Calculated properties

* C15 HfW2 (Fd-3m), Y substituting for Hf, 1 in 8: r2SCAN lattice constant a 7.615 Å, mean distance from the doped site to its 16 nearest neighbours 3.213 Å, change in volume per atom 1.118 %
* Sb2Se2Te (R-3m), under +1% of biaxial strain in the (0001) plane (on the ordered crystal's own axes): PBE+D3(BJ) lattice constant a 4.150 Å, lattice constant c 28.27 Å; vs measured: unstrained Sb2Se2Te (tetradymite type, R-3m): a = 4.105 Å
* BN (No. 36), ε_biaxial = +1%, strain plane (112̄0): PBEsol lattice constant a 2.537 Å, lattice constant b 4.448 Å, lattice constant c 4.247 Å
* RhPtNiAl₃ (No. 5), Ag-for-Ni substitution, sublattice concentration 1/4: PBEsol lattice constant a 4.239 Å, lattice constant b 12.72 Å, lattice constant c 2.990 Å, mean distance from the doped site to its 8 nearest neighbours 2.666 Å, change in volume per atom 2.397 %
* L12 Pd3Fe (Pm-3m): PBE lattice constant a 3.888 Å; vs measured: a = 3.84 Å (L1_2 (AuCu3 type))
* Bi3Te2Se (P3m1): PBE+D3(BJ) lattice constant a 4.357 Å, lattice constant c 23.26 Å
* RuCoAl2 (R-3m), Zn substituting for Co, 1 in 8: r2SCAN lattice constant a 4.132 Å, lattice constant c 20.27 Å, mean distance from the doped site to its 14 nearest neighbours 2.728 Å, change in volume per atom 1.211 %
* GeSSe (Cc): PBE lattice constant a 8.356 Å, lattice constant b 8.415 Å, lattice constant c 6.168 Å, β of the conventional cell 130.6 °